First-principles data

[r2SCAN] CsCl-type RuSi (Pm-3m), Nb substituting for Si, 1 in 16: lattice parameter a = 2.932 Å, average bond length at the dopant site (8 nearest neighbors) = 2.591 Å, ΔV_atom/V_atom = 1.920 %
[r²SCAN+D3(BJ)] GeSeS (Pc): lattice parameter a = 6.250 Å, b = 8.329 Å, lattice constant c = 6.140 Å, density = 3.901 g cm⁻³, average nearest-neighbour interatomic distance = 2.274 Å, conventional-cell β = 101.9 deg; vs observed: GeSeS (α): density = 4 g/cm³
[r2SCAN] Pd5InGe (P4/mmm), Li at the Pd position (LiPd) (12-fold site), 1 in 20: lattice parameter a = 4.028 Å, lattice constant c = 6.932 Å, average bond length at the dopant site (12 nearest neighbors) = 2.830 Å, ΔV_atom/V_atom = -0.237 %
[HSE06] K3Na3Pt3SbTe5 (Cm), close pair: lattice parameter a = 12.33 Å, b = 12.11 Å, lattice constant c = 12.39 Å, minimum Sb–Sb separation = 2.911 Å
[r2SCAN] Nb5Sn (C2/m), Al substituting for Sn, 1 in 4: lattice parameter a = 4.593 Å, b = 13.79 Å, lattice constant c = 3.469 Å, average bond length at the dopant site (14 nearest neighbors) = 3.052 Å, ΔV_atom/V_atom = -1.155 %
[HSE06] Mg2AgAlSe4 (I-42m): lattice parameter a = 5.994 Å, lattice constant c = 11.36 Å, density = 4.064 g cm⁻³, average nearest-neighbour interatomic distance = 2.473 Å, shortest interatomic distance = 2.392 Å
[PBEsol] Ca5Ir3O12 (P-62m), Er at the Ca position (ErCa) (6-fold site), 1 in 10: lattice parameter a = 9.294 Å, lattice constant c = 3.195 Å, average bond length at the dopant site (6 nearest neighbors) = 2.330 Å, ΔV_atom/V_atom = -0.277 %
[r2SCAN] tetragonal Rh2CoSb, Ni at the Co position (NiCo), 1 in 8: lattice parameter a = 4.023 Å, lattice constant c = 7.195 Å, average bond length at the dopant site (12 nearest neighbors) = 2.742 Å, ΔV_atom/V_atom = -0.063 %
[r²SCAN+D3(BJ)] TiSTe (P2/m), Se at the Te position (SeTe), 1 in 8: lattice parameter a = 6.179 Å, b = 3.482 Å, lattice constant c = 6.417 Å, average bond length at the dopant site (3 nearest neighbors) = 2.539 Å, ΔV_atom/V_atom = -1.170 %
[r2SCAN] ceria (cerium dioxide): lattice parameter a = 5.437 Å; vs observed: a = 5.411 Å (cerianite)
[r2SCAN] Cu3PSe4 (Pmn21), Pd substituting for Cu (site 1 of 2), 1 in 12: lattice parameter a = 7.718 Å, b = 6.643 Å, lattice constant c = 6.408 Å, average bond length at the dopant site (4 nearest neighbors) = 2.479 Å, ΔV_atom/V_atom = 0.673 %
[r²SCAN+rVV10] W2TiMoSe8 (Pmm2): lattice parameter a = 3.332 Å, b = 12.98 Å, lattice constant c = 5.817 Å